Simulation summary

Formula & Symmetry & System & Functional & Remark & Result \\
\hline
tetragonal Pd3ZnIn2 & P4/mmm & - & DFT-r2SCAN & - & a-axis lattice constant 3.186 Å; unit-cell parameter c 9.620 Å; ρ 10.45 g/cc; mean nearest-neighbour distance 2.743 Å; closest atom–atom distance 2.677 Å \\
Ga3AlPAs3 & P3m1 & Ge substituting for P, 1 in 4 & GAM & - & calculated widest gap in the density of states around E_F 0.478 eV; calculated occupied-unoccupied gap 0.000 eV \\
monoclinic Zr4Zn2In5 & P2/m & neutral Zn self-interstitial (Zn_i), 33-atom host supercell, chemical potentials taken from the elemental phases & DFT-r2SCAN & - & formation energy E_f 0.82 eV \\
Cr3GaHfSe8 & R3m & neutral F interstitial, 26-atom cell & DFT-PBEsol & doubtful: the moment doesn't fit the electron count, so bands are partly filled on this k-mesh & electronic density of states near the Fermi level (within about 0.4 eV) 0.203 states/eV per atom; spin polarisation near the Fermi level 6.19 %; total spin moment per cell 18.23 μ_B; largest atomic spin magnetic moment 2.845 μ_B \\
trigonal CdHgS2(11-20) surface & P3m1 & 8.3 Å thin film & HSE12s & - & E_vac − E_CBM 4.18 eV \\
monoclinic Hf6Fe5Ni & C2/m & - & DFT-HSE06 & - & electronic density of states near the Fermi level (within about 0.4 eV) 0.391 states/eV per atom \\
MgNi5P2 & Immm & - & SevenNet-0 (machine-learned potential) & - & cell volume per atom 12.3 A^3/atom \\
monoclinic BaTeO4(001) surface & P2_1/c & 20.3 Å thin film & DFT-HSE06 & - & mean nearest-neighbour distance 2.010 Å; distance between the top and bottom atomic planes of the slab 18.20 Å; closest atom–atom distance 1.827 Å \\
cubic Co7Pt & Fm-3m & - & DFT-PBEsol & - & E_form 0.01 eV/atom \\
triclinic CoPt4Cu5(100) surface & P-1 & 8.5 Å thin film & r²SCAN+rVV10 & - & surface energy 2.34 J/m2 \\
orthorhombic BeZnSe2 & Pmc2_1 & - & DFT-PBEsol & - & E_form -0.72 eV/atom \\
tetragonal Pd9Cu2Bi & P4/mmm & - & SG4 & - & electronic density of states near the Fermi level (within about 0.4 eV) 0.848 states/eV per atom \\
monoclinic Mn3Fe9Co2Ni & Cm & - & DFT-PBEsol & doubtful & E_form 0.04 eV/atom \\
rhombohedral SrAgIn2(11-20) surface & R-3m & 4.7 Å thin film & DFT-r2SCAN & - & electronic density of states near the Fermi level (within about 0.2 eV) 0.840 states/eV per atom \\
monoclinic CuZnP2O7 & C2 & neutral Cu-on-P antisite defect (CuP), 33-atom supercell & DFT-r2SCAN & - & average outward breathing displacement of the defect's nearest neighbours 0.194 Å; maximum atomic displacement in the host lattice 0.960 Å \\
tetragonal Mg3Sc4Rh & P4/mmm & - & PET-OMat-S (machine-learned potential) & - & E_form -0.27 eV/atom \\
orthorhombic ZrGeSSe3 & Cmc2_1 & - & rVV10 & - & cell volume per atom 24.8 A^3/atom \\
tetragonal Zr4CoPd(101) surface & P4/mcc & 8.3 Å thin film & DFT-PBEsol & - & surface energy 1.93 J/m2 \\
KNaRu2O6 & C2/c & - & SOGGA & not the ground state & largest atomic spin magnetic moment 0.598 μ_B \\
rhombohedral MgNi2Cu3(0001) surface & R-3m & 18.8 Å thin film & DFT-HSE06 & - & calculated E_gap 0.00 eV \\
triclinic Hg6SSe2Te3 & P1 & - & DFT-PBEsol & - & a-axis lattice constant 4.451 Å; b lattice parameter 8.900 Å; unit-cell parameter c 9.876 Å \\
monoclinic Zn3Mo2O9 & P2_1/m & Bi incorporated on the Zn sublattice (BiZn) (site 2 of 3), 1 out of 6 & DFT (LDA) & - & total spin moment per cell 1 μ_B \\
tetragonal Sc2InAlN4(110) surface & P4mm & 11.1 Å thin film & r²SCAN+D3(BJ) & - & IP 4.00 eV \\
monoclinic ZrTeS2 & Pm & - & DFT (LDA) & - & E_form -1.19 eV/atom \\
La3Y2ScTe6 & P-1 & I substituting for Te (next to 3 La, 1 Sc and 2 Y), 1 in 18 & DFT-HSE06 & - & electronic density of states near the Fermi level (within about 0.4 eV) 0.529 states/eV per atom \\
rhombohedral Sc4RhPd2Ga(10-10) surface & R-3m & 4.0 Å thin film & DFT-PBEsol & - & electronic density of states near the Fermi level (within about 0.2 eV) 0.765 states/eV per atom \\
monoclinic Sr2Pb4Te3Se3 & C2/m & - & DFT (LDA) & doubtful: it includes the strain energy of another functional's geometry & ΔE_mix vs. P-3m1 SrPb2Te3 and P-3m1 SrPb2Se3 22.37 meV per atom \\
trigonal HfZrPtTe6 & P3m1 & neutral vacant Te site (VTe) (site 4 of 6), 36-atom supercell & rVV10 & - & electronic density of states near the Fermi level (within about 0.4 eV) 0.368 states/eV per atom \\
orthorhombic TiRh2(100) surface & Cmmm & 7.6 Å thin film & HISS+SOC & doubtful: it includes the strain energy of another functional's geometry & surface energy 2.64 J/m2 \\
K2NiF4-type Ca2SiO4 & I4/mmm & Sb substituting for Si, 1 in 5 & r²SCAN+D3(BJ) & - & total spin moment per cell 1 μ_B; largest atomic spin magnetic moment 0.224 μ_B \\
SrMg4 & I4/m & - & DFT-HSE06 & - & calculated E_gap 0.00 eV \\
Zr2NiZn3 & P63/mmc & (10-10) surface, 4.4 Å film & DFT-r2SCAN & - & electronic density of states near the Fermi level (within about 0.2 eV) 0.978 states/eV per atom \\